Compound	Symmetry	observed	Theory	Result
ZrBe2H2	#164	-	DFT-r2SCAN	density 4.40 g/cm³; states at Fermi level 0.031 per eV per atom
Ti2O3(TeO3)	#4	-	DFT-r2SCAN	electronic permittivity 5.67
BaZnSb2	#11	BaZnSb2 (SrZnBi2 type, I4/mmm): density 6.12 g/cm³ (single crystal, X-ray density, X-ray diffraction)	DFT-PBEsol	density 6.38 g/cm³; states at Fermi level 0.09 per eV per atom
ZnBe2I4Br2	#72	-	rev-vdW-DF2	net magnetic moment 0.00 μB per atom
TaVRu	I4mm	-	DFT-r2SCAN	density 12.38 g/cm³; energy above competing phases 54 meV/atom; cohesive energy 6.64 eV/atom; states at Fermi level 0.63 per eV per atom
LaRhGeSi	#63	-	DFT-PBEsol	rise of pressure for each kelvin at fixed volume and 300 K by PBEsol 3.04 MPa/K
calcium bromide chloride (CaBrCl)	#29	-	a switching path (energies and Berry phases in r2SCAN)	ideal switching field 11.3 MV/cm
LiRuIn2	#216	-	DFT-r2SCAN	density 8.14 g/cm³; cohesive energy 3.06 eV/atom; states at Fermi level 0.574 per eV per atom